DFT results

At the r2SCAN meta-GGA level, La2IrCuC (P4/mmm, No. 123) shows a ρ0 × λ (∥ c) of 17.04 10⁻¹⁶ Ω m².

At the r2SCAN meta-GGA level, Mg5Zn (P-6m2, No. 187) shows a ρ0 × λ (∥ c) of 11.31 10⁻¹⁶ Ω m².

According to r2SCAN meta-GGA, YAuZn2Ge (I4mm, No. 107) has a ρ0 × λ (∥ c) of 27.45 10⁻¹⁶ Ω m².

At the r2SCAN meta-GGA level, LaAuInGe2 (I-4m2, No. 119) (lattice fixed to that of LaAuAgGe2) shows a ρ0 × λ (∥ c) of 7.193 10⁻¹⁶ Ω m².